Sr2PdCdO4 (P4/mmm, No. 123) by GGA-PBEsol (remark: doubtful) → density of states within about 0.2 eV of the Fermi level 0.234 states/eV per atom
TaRuIrCo (Pmmm, No. 47), uniaxially strained by +0.8% along [100] by MS2 → density of states within about 0.2 eV of the Fermi level 0.733 states/eV per atom, mean Fermi velocity 4.085 10⁵ m/s
ordered Sn0.75Ge0.25 (C2/c, No. 15) by GGA-PBEsol → density of states within about 0.2 eV of the Fermi level 0.502 states/eV per atom
AlNbAs2Cl2 (P2/m, No. 10), at p = 2 GPa by DFT-LDA (remark: doubtful) → density of states within about 0.2 eV of the Fermi level 0.473 states/eV per atom
S phase (MgCuAl2), shear strain of +2.25% between the [100] and [010] directions by GGA-PBE → density of states within about 0.2 eV of the Fermi level 0.275 states/eV per atom, energy relative to the unstrained cell 0.924 meV/atom, shear stress 0.772 GPa
NdGa (Cmcm), +2% biaxial strain in the (010) plane by GGA-PBE → density of states within about 0.2 eV of the Fermi level 2.460 states/eV per atom, mean Fermi velocity 1.122 10⁵ m/s, spin polarisation near the Fermi level 53.15 %, largest spin moment on one atom 3.136 μB, energy relative to the unstrained cell 3.754 meV/atom, mean in-plane stress, positive in tension 1.196 GPa
NbW3 (Cmmm, No. 65) by TPSS → density of states within about 0.2 eV of the Fermi level 0.404 states/eV per atom, mean Fermi velocity 7.481 10⁵ m/s
Heusler MnFe2Ge by GGA-PBE (remark: not the ground state) → density of states within about 0.2 eV of the Fermi level 1.036 states/eV per atom, mean Fermi velocity 1.345 10⁵ m/s, spin polarisation near the Fermi level 94.29 %, largest spin moment on one atom 2.539 μB
Fe2O3 (R-3c, No. 167), uniaxially strained by +1.5% along [1-100] by GGA-PBE → density of states within about 0.2 eV of the Fermi level 0.702 states/eV per atom, spin polarisation near the Fermi level -98.17 %, largest spin moment on one atom 0.864 μB, energy relative to the unstrained cell -0.313 meV/atom, uniaxial stress, positive in tension 1.644 GPa; vs observed: unstrained Fe2O3 (α, corundum, R-3c): ordered moment 5 μB (for Fe, approximate, neutron diffraction)
RuCoNiSi6 (P3m1), +2.25% shear strain between [11-20] and [0001] by GGA-PBE → density of states within about 0.2 eV of the Fermi level 0.353 states/eV per atom
V2N (I41/amd, No. 141), shear strain of +1.12% between the [110] and [001] directions by GGA-PBE → density of states within about 0.2 eV of the Fermi level 0.884 states/eV per atom
InBNSb (P3m1, No. 156), under biaxial strain of +1.2% in the (0001) plane by GGA-PBEsol → density of states within about 0.2 eV of the Fermi level 0.134 states/eV per atom, energy relative to the unstrained cell 3.297 meV/atom, mean in-plane stress, positive in tension 2.593 GPa
WV3Si2Ge2 (Pm, No. 6), shear strain of +3% between the [010] and [100] directions by rSCAN → density of states within about 0.2 eV of the Fermi level 0.580 states/eV per atom
PbSi3CGe3 (R3m) by GGA-PBE → density of states within about 0.2 eV of the Fermi level 0.288 states/eV per atom
ordered Zn0.25Cd0.75O (I4mm, No. 107) by DFT-LDA → density of states within about 0.2 eV of the Fermi level 0.112 states/eV per atom
ScRuPd (Imma, No. 74) by GGA-PBEsol → density of states within about 0.2 eV of the Fermi level 0.768 states/eV per atom
rock-salt ZrN (Fm-3m, No. 225) by r²SCAN → density of states within about 0.2 eV of the Fermi level 0.326 states/eV per atom, mean Fermi velocity 10.40 10⁵ m/s
WTiO4 (I-4m2, No. 119), at p = 20 GPa by GGA-PBEsol → density of states within about 0.2 eV of the Fermi level 0.239 states/eV per atom
AuMn2FeO4 (Pmmm) by GGA-PBE → density of states within about 0.2 eV of the Fermi level 0.750 states/eV per atom, spin polarisation near the Fermi level -45.32 %, largest spin moment on one atom 4.097 μB
Hf2Zr2NbC3N2 (Imm2, No. 44), under biaxial strain of -4.5% in the (100) plane by r²SCAN → density of states within about 0.2 eV of the Fermi level 0.227 states/eV per atom, energy relative to the unstrained cell 99.08 meV/atom, mean in-plane stress, positive in tension -31.19 GPa
ordered NaIn0.5Al0.5 (F-43m, No. 216) by r²SCAN → density of states within about 0.2 eV of the Fermi level 0.118 states/eV per atom
ordered Au3Sn0.5Ge0.5 (Pmm2, No. 25) by GGA-PBEsol → density of states within about 0.2 eV of the Fermi level 0.281 states/eV per atom
CuO (P42/mmc, No. 131) by WC → density of states within about 0.2 eV of the Fermi level 0.533 states/eV per atom, mean Fermi velocity 3.108 10⁵ m/s
Ag2CuSn (Pm, No. 6), uniaxially strained by +1.2% along [010] by GGA-PBE → density of states within about 0.2 eV of the Fermi level 0.293 states/eV per atom, uniaxial stress, positive in tension 0.635 GPa